Relaxed structures from a DFT study of randomly placed interstitial F atoms in Al3Sc (Pm-3m); 5.8 per 100 lattice sites

They can include metastable forms, forms that only their symmetry keeps from distorting, and reference structures, such as a clean host or a free molecule. Many lattices were held, and may come from another functional. Learned potentials proposed many of the starting structures, and made any amorphous part.

A periodic cell (156 Al, 12 F and 52 Sc atoms), relaxed in PBEsol with the lattice free:
220
Lattice="0.0173 8.2871 -12.4111 -0.0054 12.4168 8.2649 16.5377 0.0057 -0.0193" pbc="T T T"
Sc 0.059 8.264 -12.363
Sc 4.146 8.289 -12.367
Sc 12.373 8.296 -12.368
Sc 8.237 8.32 -12.315
F 14.562 9.026 -11.669
Al 2.1 8.27 -10.316
Al 6.19 8.306 -10.311
Al 10.324 8.259 -10.309
Al 0.165 10.392 -10.285
Al 4.134 10.364 -10.327
Al 8.247 10.369 -10.324
Al 12.319 10.382 -10.296
Al 14.495 8.041 -10.086
Al 10.322 10.42 -8.385
Al 2.096 6.207 -8.281
Al 6.194 6.206 -8.28
Sc 0.064 8.257 -8.26
Sc 4.154 8.283 -8.264
Sc 8.241 8.303 -8.282
Sc 12.406 8.284 -8.294
Al 6.203 10.363 -8.255
Sc 8.255 12.431 -8.29
Sc 12.419 12.421 -8.273
Al 14.476 14.45 -8.324
Al 10.335 14.487 -8.268
Al 14.517 6.136 -8.209
Al 10.334 6.25 -8.224
Al 2.103 10.315 -8.167
Al 14.501 10.279 -8.211
Sc 4.178 12.426 -8.239
Sc 16.539 12.435 -8.25
Al 10.336 8.586 -6.467
Al 8.163 6.17 -6.252
Al 12.517 6.171 -6.288
Al 14.501 8.282 -6.267
Al 2.098 4.158 -6.231
Al 6.183 4.16 -6.219
Al 10.334 4.18 -6.233
Al 0.042 6.205 -6.218
Al 4.156 6.215 -6.215
Al 2.1 8.265 -6.209
Al 6.202 8.271 -6.215
Al 0.023 10.351 -6.202
Al 4.18 10.352 -6.208
Al 8.251 10.365 -6.201
Al 12.434 10.361 -6.215
Al 10.389 12.31 -6.214
Al 2.082 12.441 -6.214
Al 6.222 12.472 -6.205
Al 14.483 12.455 -6.217
Al 8.548 14.244 -6.203
Al 0.025 14.489 -6.207
Al 4.134 14.522 -6.212
Al 12.385 14.48 -6.207
F 7.458 15.762 -6.153
Al 14.436 16.445 -6.202
Al 2.049 16.557 -6.207
Al 10.392 16.564 -6.209
Al 5.886 16.794 -6.188
F 10.35 7.509 -4.958
Al 14.509 5.956 -4.422
Sc 0.072 4.117 -4.211
Sc 4.15 4.15 -4.163
Sc 8.226 4.098 -4.158
Sc 12.433 4.106 -4.239
Al 2.104 6.206 -4.17
Sc 0.072 8.308 -4.187
Sc 4.156 8.275 -4.172
Sc 12.4 8.336 -4.187
Al 2.077 10.365 -4.194
Al 6.21 10.352 -4.154
Al 14.487 10.428 -4.192
Sc 0.023 12.447 -4.162
Sc 4.107 12.411 -4.186
Sc 8.281 12.418 -4.159
Sc 12.428 12.452 -4.153
Al 2.076 14.488 -4.154
Al 14.482 18.566 -4.155
Al 6.205 6.209 -4.14
Sc 8.223 8.277 -4.14
Al 10.332 10.407 -4.137
Al 6.073 14.498 -4.125
Al 10.354 14.499 -4.14
Al 14.476 14.482 -4.13
Sc 0.013 16.505 -4.09
Sc 12.407 16.547 -4.127
Sc 4.092 16.557 -4.096
Sc 8.286 16.608 -4.103
Al 6.148 18.626 -4.065
Al 10.314 18.666 -4.12
Al 10.264 5.948 -3.981
Al 2.106 18.559 -3.993
F 14.576 7.514 -3.395
Al 14.566 4.265 -2.196
Al 2.08 8.353 -2.163
Al 8.125 1.988 -2.062
Al 12.47 2.035 -2.095
Al 0.019 2.125 -2.097
Al 4.265 2.134 -2.074
Al 2.112 4.118 -2.121
Al 6.206 4.181 -2.076
Al 0.166 6.151 -2.08
Al 4.157 6.211 -2.097
Al 8.292 6.196 -2.059
Al 12.435 6.467 -2.073
Al 6.205 8.269 -2.099
Al 4.061 10.312 -2.124
Al 8.27 10.315 -2.077
Al 0.055 10.397 -2.121
Al 12.372 10.399 -2.1
Al 5.924 12.213 -2.107
Al 10.38 12.437 -2.074
Al 14.49 12.414 -2.101
Al 2.086 12.457 -2.101
Al 4.147 14.471 -2.063
Al 12.417 14.5 -2.085
Al 16.539 14.486 -2.101
Al 8.525 14.759 -2.076
Al 2.081 16.519 -2.053
Al 6.204 16.527 -2.058
Al 14.477 16.571 -2.088
Al 10.38 16.683 -2.075
Al 0.008 18.61 -2.056
Al 12.414 18.643 -2.078
Al 10.055 3.813 -2.044
Al 10.302 8.297 -2.03
F 7.487 13.214 -2.049
Al 4.14 18.619 -2.039
Al 8.256 18.647 -2.042
F 11.669 4.775 -1.941
Al 14.48 8.718 -1.933
Al 14.511 6.466 -0.376
Al 14.482 2.307 -0.29
Al 2.123 6.459 -0.258
Al 2.134 10.366 -0.114
Al 6.16 10.362 -0.108
Al 14.482 14.499 -0.095
Al 2.083 2.039 -0.001
Al 6.178 2.069 0.025
Sc 0.062 4.144 -0.015
Sc 4.198 4.136 -0.02
Sc 8.22 4.131 0.031
Al 6.2 6.217 -0.003
Sc 0.041 8.31 -0.043
Sc 4.17 8.296 -0.036
Sc 8.228 8.274 0
Sc 12.389 8.34 -0.01
Sc 4.114 12.434 0.005
Sc 12.413 12.436 -0.035
Sc 0.044 12.458 -0.042
Sc 8.28 12.453 0.036
Al 2.086 14.495 -0.017
Al 10.349 14.512 -0.024
Sc 0.041 16.542 -0.023
Sc 4.118 16.57 -0.007
Sc 8.27 16.587 -0.007
Sc 12.402 16.565 -0.044
Al 10.304 2.082 0.077
Sc 12.356 4.114 0.081
Al 10.268 6.256 0.089
Al 10.309 10.364 0.057
Al 14.532 10.437 0.111
Al 6.141 14.556 0.082
F 2.134 4.917 0.795
F 14.409 5.038 0.83
Al 0.286 10.359 1.812
Al 8.039 10.38 1.839
Al 14.422 8.137 1.979
Al 2.094 8.246 2.039
Al 10.364 8.195 2.037
Al 4.133 10.351 2.037
Al 12.5 10.361 2.047
Al 2.082 12.429 2.039
Al 6.165 12.448 2.027
Al 10.373 12.47 2.024
Al 14.454 12.599 1.958
Al 0.048 14.493 2.018
Al 4.109 14.519 2.049
Al 8.268 14.532 2.023
Al 12.395 14.515 1.992
Al 14.499 16.444 1.961
Al 6.179 4.135 2.069
Al 10.296 4.178 2.08
Al 8.238 6.222 2.075
Al 12.279 6.233 2.103
Al 0.016 6.287 2.144
Al 4.237 6.251 2.093
Al 6.197 8.307 2.073
Al 14.491 3.8 2.232
Al 2.096 3.956 2.381
F 15.681 10.417 3.254
F 8.983 10.163 3.455
Al 2.126 10.314 4.024
Sc 8.167 12.533 4.02
Al 2.073 6.215 4.133
Al 6.14 6.171 4.053
Sc 12.422 8.212 4.131
Sc 16.525 8.244 4.117
Sc 4.11 8.283 4.114
Al 10.733 10.332 4.094
Sc 4.135 12.449 4.085
Sc 0.019 12.468 4.057
Sc 12.448 12.491 4.056
Al 2.087 14.503 4.085
Al 6.166 14.509 4.092
Al 10.337 14.483 4.09
Al 14.503 14.5 4.083
Sc 8.203 8.191 4.16
Al 6.114 10.361 4.158
Al 14.235 10.322 4.416
F 9.422 11.238 5.377
Al 14.433 12.424 6.131
Al 16.34 10.049 6.246
Al 3.973 10.427 6.206
Al 6.17 12.391 6.207
Al 2.296 12.721 6.163
Al 12.34 10.383 6.307
F 0.789 11.632 6.306
Al 10.417 12.663 6.283
Al 8.002 10.358 6.371

A periodic cell (156 Al, 12 F and 52 Sc atoms), relaxed in PBEsol with the lattice free:
220
Lattice="-12.395 -8.261 -4.1438 -8.2571 4.1319 12.4098 -4.1453 12.4131 -8.2902" pbc="T T T"
Al -14.483 4.041 -10.353
Al -12.547 6.162 -10.427
F -10.385 7.448 -9.115
Al -14.5 5.947 -8.512
Al -14.43 2.068 -8.27
Sc -12.394 4.109 -8.272
Sc -16.564 4.16 -8.268
Sc -12.397 8.287 -8.326
Sc -8.24 8.257 -8.279
Al -6.189 10.319 -8.246
Al -10.307 5.942 -8.039
F -14.378 7.487 -7.494
Al -3.91 10.324 -6.479
Al -6.25 8.139 -6.261
Al -12.41 -2.049 -6.213
Al -14.462 0 -6.236
Al -10.366 0.015 -6.207
Al -16.496 2.091 -6.19
Al -12.42 2.073 -6.211
Al -8.377 2.096 -6.249
Al -18.592 4.128 -6.201
Al -10.348 4.052 -6.154
Al -14.463 4.197 -6.231
Al -20.553 6.207 -6.168
Al -16.629 6.172 -6.195
Al -12.279 6.164 -6.155
Al -8.274 6.196 -6.222
Al -10.308 8.272 -6.183
Al -8.215 10.313 -6.202
Al -6.248 12.502 -6.24
Al -14.453 8.535 -5.966
F -4.934 10.252 -4.945
Al -6.447 2.089 -4.407
Sc -12.428 -4.104 -4.155
Al -14.455 -2.053 -4.174
Sc -16.493 0.029 -4.176
Sc -12.398 0.007 -4.17
Sc -8.309 0.017 -4.158
Al -18.584 2.088 -4.151
Al -14.458 2.086 -4.166
Sc -16.506 4.162 -4.159
Sc -8.278 4.168 -4.17
Sc -4.119 4.202 -4.174
Al -18.578 6.216 -4.151
Al -14.459 6.247 -4.197
Al -10.325 6.204 -4.155
Al -10.316 10.328 -4.156
Al -10.356 -2.045 -4.139
Al -10.341 2.078 -4.128
Sc -12.408 4.144 -4.143
Al -6.198 6.218 -4.133
Sc -4.109 8.21 -4.139
Sc -16.542 8.282 -4.131
Sc -12.367 8.285 -4.116
Sc -8.285 8.256 -4.133
Sc -8.278 12.414 -4.131
Al -14.47 10.376 -4.043
Al -6.469 10.371 -3.927
F -4.942 2.115 -3.323
Al -12.363 2.078 -2.152
Al -12.391 -6.196 -2.067
Al -14.454 -4.135 -2.066
Al -10.364 -4.121 -2.121
Al -12.41 -2.061 -2.087
Al -8.275 -2.064 -2.075
Al -16.387 -2.02 -2.067
Al -14.431 -0.023 -2.124
Al -10.342 0.007 -2.101
Al -16.507 2.082 -2.148
Al -8.214 2.099 -2.11
Al -2.079 4.142 -2.078
Al -18.582 4.163 -2.148
Al -14.459 4.168 -2.095
Al -10.309 4.175 -2.118
Al -6.261 4.248 -2.094
Al -20.556 6.155 -2.149
Al -16.528 6.249 -2.128
Al -12.405 6.224 -2.104
Al -8.273 6.223 -2.086
Al -4.12 6.207 -2.085
Al -18.619 8.333 -2.086
Al -14.464 8.277 -2.084
Al -10.333 8.264 -2.075
Al -6.191 8.395 -2.134
Al -12.381 10.322 -2.07
Al -16.581 10.374 -2.072
Al -10.341 12.413 -2.058
Al -6.243 -0.089 -2.029
Al -8.362 10.348 -2.029
Al -3.885 2.065 -1.8
F -22.656 7.549 -0.725
Al -14.334 2.033 -0.27
Al -18.774 2.084 -0.323
Al -6.204 6.487 -0.309
Al -10.316 2.139 -0.235
Sc -16.5 -0.102 -0.067
Sc -12.395 0.021 -0.061
Sc -12.347 4.206 -0.078
Sc -16.592 4.29 -0.13
Al -14.466 -6.195 -0.015
Sc -12.424 -4.151 -0.029
Sc -16.496 -4.1 0.028
Al -14.417 -2.069 -0.019
Al -6.171 -2.06 0.006
Al -10.345 -2.023 -0.026
Sc -8.263 -0.021 -0.047
Sc -4.1 -0.026 0.018
Sc -0.068 0.03 0.002
Al -6.2 2.033 -0.002
Sc -20.586 4.111 -0.034
Sc -8.302 4.18 -0.018
Sc -4.076 4.15 0.004
Al -18.598 6.248 -0.031
Al -14.458 6.229 -0.041
Al -10.329 6.234 -0.024
Sc -20.584 8.266 0.012
Sc -16.54 8.264 -0.034
Sc -12.39 8.276 -0.029
Sc -8.294 8.303 -0.022
Al -14.451 10.309 -0.028
Al -10.351 10.333 -0.004
Sc -12.383 12.368 -0.007
Sc -8.268 12.395 -0.022
Al -10.33 14.468 -0.013
Al -2.029 2.09 0.106
Al -22.624 5.874 0.07
Al -18.534 10.321 0.174
F -17.299 1.794 0.758
F -6.121 4.997 0.773
F -15.39 2.936 1.135
Al -8.526 2.063 1.807
Al -12.39 -2.113 2.041
Al -6.127 -0.127 2.01
F -11.604 0.834 2.047
Al -20.584 2.059 2.038
Al -12.633 2.384 2.005
Al -10.344 4.133 2.049
Al -12.342 6.277 2.034
Al -14.447 8.247 2.031
Al -6.184 8.233 2.019
Al -16.384 10.276 2.024
Al -12.403 10.329 2.049
Al -8.338 10.337 1.997
Al -10.313 12.399 2.048
Al -14.436 -4.13 2.061
Al -16.527 -2.067 2.06
Al -8.163 -2.139 2.056
Al -10.077 -0.256 2.079
Al -18.648 -0.11 2.132
Al -14.518 -0.007 2.053
Al -4.174 2.062 2.087
Al -22.697 4.069 2.086
Al -18.592 4.209 2.091
Al -14.451 4.464 2.126
Al -20.649 6.199 2.051
Al -16.557 6.237 2.051
Al -8.377 6.278 2.087
Al -18.586 8.295 2.096
Al -10.34 8.306 2.053
Al -14.458 12.397 2.066
Al -12.373 14.4 2.083
Al -6.166 3.944 2.278
Al -16.6 2.072 2.449
F -7.506 1.918 3.376
Al -14.415 -2.09 4.046
Sc -16.503 -4.138 4.098
Al -18.622 -2.031 4.096
Sc -20.692 0.019 4.143
Sc -16.545 -0.034 4.14
Sc -12.382 -0.009 4.12
Al -22.705 2.074 4.116
Al -14.487 2.121 4.089
Sc -20.648 4.131 4.132
Sc -8.272 4.225 4.142
Sc -12.399 4.265 4.085
Al -18.619 6.217 4.112
Al -6.195 6.211 4.105
Al -10.325 6.268 4.119
Sc -16.503 8.252 4.131
Sc -12.388 8.307 4.116
Sc -8.27 8.277 4.12
Al -14.459 10.316 4.112
Al -10.311 10.339 4.124
Sc -12.408 12.337 4.113
Sc -8.233 -0.077 4.179
Al -18.64 2.064 4.173
Sc -16.563 4.229 4.195
Al -14.456 6.277 4.19
Al -10.3 2.157 4.255
Al -5.969 2.066 4.452
Al -18.679 -4.044 5.913
Al -12.484 2.212 5.871
Al -16.769 -2.304 6.195
Al -20.67 -2.058 6.2
Al -10.269 -0.102 6.189
Al -18.646 0.015 6.195
Al -14.201 0.27 6.17
Al -16.557 2.118 6.186
Al -14.451 4.164 6.19
Al -6.209 4.157 6.221
Al -10.289 4.288 6.15
Al -8.279 6.23 6.201
Al -12.383 6.262 6.16
Al -14.452 8.315 6.192
Al -10.323 8.317 6.194
Al -12.383 10.334 6.192
Al -8.304 2.08 6.275
F -15.656 -0.839 6.393
F -11.639 2.099 7.512
Al -14.523 2.146 8.158
Al -18.615 -2.017 8.258
Sc -12.333 -0.039 8.299
Sc -16.591 0.052 8.286
Sc -8.294 4.149 8.263
Sc -12.389 4.179 8.288
Al -10.294 6.233 8.271
Al -10.082 2.046 8.517
Al -14.443 0.263 10.068
Al -10.334 4.122 10.349
Al -12.376 2.055 10.411

A periodic cell (156 Al, 12 F and 52 Sc atoms), relaxed in PBEsol with the lattice free:
220
Lattice="-4.1447 12.4161 0.0046 0.0093 -0.003 -16.5489 -16.5146 -4.1173 0.0085" pbc="T T T"
Al -18.559 2.165 -16.527
Al -10.262 -2.094 -16.45
Al -2.031 1.759 -16.38
F -7.444 1.986 -15.801
F -10.316 4.876 -15.823
Al -12.204 1.982 -14.617
Al -4.047 2.065 -14.555
Al -14.517 4.348 -14.576
F -15.733 -3.309 -14.523
Al -12.419 -2.102 -14.479
Al -16.755 -1.77 -14.463
Al -6.132 -0.25 -14.493
Al -10.298 -0.066 -14.49
Al -2.089 -0.096 -14.457
Al -14.453 -0.037 -14.47
Al -16.47 2.117 -14.466
Al -18.573 4.154 -14.482
Al -6.124 4.271 -14.478
Al -2.08 4.282 -14.451
Al -16.473 6.196 -14.472
Al -4.128 6.246 -14.482
Al -8.169 6.292 -14.484
Al -18.345 8.07 -14.476
Al -14.459 8.271 -14.463
Al -10.319 8.253 -14.5
Al -6.171 8.304 -14.495
Al -12.378 10.297 -14.483
Al -8.249 10.308 -14.478
Al -4.11 10.307 -14.498
Al -12.492 6.259 -14.433
Al -8.575 2.06 -14.343
Al -10.378 3.99 -14.202
F -13.591 2.946 -13.585
Al -6.169 1.943 -12.873
Sc -4.062 4.082 -12.458
Sc -8.272 4.274 -12.459
Al -6.195 6.237 -12.454
Al -6.155 10.381 -12.496
Al -10.319 -2.1 -12.418
Sc -12.386 -0.083 -12.386
Sc -8.258 -0.112 -12.438
Sc -16.496 0.03 -12.369
Sc -4.144 0.03 -12.431
Al -10.6 2.002 -12.408
Al -2.028 2.033 -12.402
Al -18.567 2.091 -12.419
Sc -16.56 4.169 -12.382
Al -18.588 6.242 -12.409
Al -14.473 6.209 -12.398
Al -10.321 6.259 -12.429
Sc -20.641 8.281 -12.36
Sc -16.516 8.279 -12.386
Sc -12.405 8.282 -12.395
Sc -8.273 8.269 -12.441
Sc -4.102 8.304 -12.441
Al -10.321 10.31 -12.392
Al -14.411 -2.046 -12.299
Sc -12.348 4.261 -12.265
Al -14.533 1.996 -12.139
F -8.843 2.062 -11.624
F -6.734 3.036 -11.398
Al -4.163 6.132 -10.674
Al -2.009 4.013 -10.382
Al -18.559 4.286 -10.37
Al -16.505 -2.083 -10.331
Al -12.403 -2.084 -10.326
Al -10.363 -0.088 -10.284
Al -14.446 -0.05 -10.3
Al -2.073 -0.036 -10.345
Al -6.259 0.123 -10.338
Al -4.077 2.047 -10.322
Al -16.631 2.09 -10.286
Al -12.373 2.065 -10.324
Al -14.477 4.157 -10.34
Al -10.327 4.27 -10.255
Al -16.516 6.245 -10.345
Al -8.269 6.215 -10.314
Al -12.396 6.267 -10.297
Al -5.953 8.034 -10.329
Al -18.596 8.277 -10.328
Al -14.473 8.284 -10.347
Al -10.373 8.294 -10.326
F -7.471 9.11 -10.332
Al -12.389 10.338 -10.336
Al -4.194 10.341 -10.337
Al -8.518 10.632 -10.334
Al -6.181 4.374 -10.142
Al -8.294 2.093 -9.874
F -3.38 6.192 -9.006
Al -10.385 -2.132 -8.384
Al -14.439 2.051 -8.411
Sc -16.512 -0.032 -8.274
Sc -12.425 0.014 -8.276
Sc -8.261 -0.043 -8.251
Al -2.063 2.043 -8.301
Sc -16.526 4.226 -8.318
Sc -12.4 4.177 -8.289
Al -18.592 6.247 -8.296
Al -14.467 6.253 -8.259
Sc -20.646 8.289 -8.27
Sc -16.54 8.284 -8.285
Sc -12.406 8.291 -8.281
Al -10.329 10.363 -8.276
Al -14.445 -2.075 -8.242
Sc -4.119 0.031 -8.242
Al -10.383 2.095 -8.208
Al -6.168 2.103 -8.22
Sc -4.122 4.09 -8.236
Sc -8.291 4.231 -8.178
Al -10.337 6.257 -8.239
Al -6.237 6.284 -8.182
Sc -8.277 8.306 -8.22
Sc -4.132 8.354 -8.234
Al -6.159 10.411 -8.15
Al -18.334 2.107 -7.998
Al -12.321 -2.04 -6.25
Al -16.62 -2.071 -6.245
F -9.121 -0.814 -6.211
Al -14.447 -0.008 -6.198
Al -6.153 0.013 -6.196
Al -2.055 0.015 -6.196
Al -10.6 0.314 -6.182
Al -8.264 2.121 -6.204
Al -4.121 2.064 -6.182
Al -12.56 2.161 -6.193
F -15.771 3.436 -6.21
Al -6.187 4.138 -6.191
Al -2.106 4.08 -6.199
Al -18.634 4.203 -6.195
Al -10.346 4.156 -6.185
Al -14.212 4.44 -6.2
Al -8.254 6.246 -6.177
Al -4.163 6.242 -6.151
Al -16.545 6.296 -6.199
Al -12.297 6.285 -6.193
Al -10.263 8.22 -6.188
Al -18.58 8.296 -6.205
Al -14.449 8.305 -6.192
Al -6.193 8.326 -6.183
Al -12.152 10.109 -6.189
Al -8.269 10.368 -6.196
Al -4.118 10.367 -6.187
Al -16.563 1.772 -6.118
Al -14.679 -2.076 -4.415
Sc -4.098 -0.013 -4.155
Al -18.581 2.16 -4.231
Sc -8.251 4.174 -4.165
Sc -4.154 4.156 -4.151
Sc -16.513 -0.003 -4.095
Sc -8.241 0.013 -4.121
Sc -12.393 0.067 -4.115
Al -10.323 2.097 -4.128
Al -6.197 2.067 -4.146
Al -2.057 2.075 -4.094
Sc -16.528 4.202 -4.082
Sc -12.388 4.17 -4.118
Al -18.584 6.228 -4.107
Al -14.459 6.244 -4.141
Al -10.313 6.227 -4.122
Al -6.19 6.235 -4.136
Sc -16.518 8.253 -4.134
Sc -12.367 8.276 -4.112
Sc -8.243 8.296 -4.143
Sc -4.144 8.304 -4.115
Al -6.194 10.349 -4.146
Al -10.311 10.371 -4.144
Sc -4.15 12.387 -4.14
Al -10.291 -2.124 -4.042
Al -14.433 2.056 -4.017
F -13.141 -2.032 -3.379
Al -2.083 4.404 -2.305
Al -4.14 2.022 -2.204
Al -16.356 -2.102 -2.13
Al -10.305 -0.011 -2.079
Al -6.184 0.009 -2.098
Al -2.042 0.012 -2.075
Al -12.381 2.094 -2.063
Al -8.237 2.088 -2.145
Al -6.193 4.141 -2.097
Al -18.59 4.172 -2.064
Al -14.46 4.162 -2.073
Al -10.309 4.156 -2.136
Al -16.518 6.229 -2.066
Al -12.375 6.225 -2.086
Al -8.25 6.221 -2.091
Al -4.136 6.238 -2.077
Al -14.454 8.286 -2.066
Al -6.195 8.287 -2.083
Al -10.307 8.379 -2.133
Al -12.386 10.346 -2.079
Al -4.151 10.333 -2.072
Al -8.24 10.352 -2.093
Al -14.476 0.144 -2.003
Al -16.533 2.122 -2.041
Al -18.611 8.167 -2.031
Al -12.117 -2.071 -1.825
F -2.081 3.361 -0.756
Al -5.891 2.095 -0.226
Al -10.311 6.475 -0.249
Al -14.369 -2.022 -0.15
Al -10.323 2.019 -0.109
Sc -12.424 4.183 -0.074
Sc -8.196 4.193 -0.051
Sc -8.24 -0.078 -0.046
Sc -4.135 -0.065 -0.038
Sc -12.389 -0.001 0.008
Sc -16.474 0.066 0.004
Al -14.444 2.122 0.01
Sc -16.514 4.189 -0.016
Sc -4.15 4.227 -0.013
Al -18.59 6.214 0.006
Al -14.457 6.249 -0.042
Al -6.182 6.253 -0.032
Sc -20.63 8.25 -0.044
Sc -16.506 8.263 0.003
Sc -12.401 8.292 -0.013
Sc -8.226 8.297 -0.023
Sc -4.134 8.287 -0.019
Al -10.319 10.311 -0.03
Al -6.186 10.34 -0.032
